According to HSE12, U3Pd2PtIn3 (P-6) has a computed electronic band gap of 0.00 eV.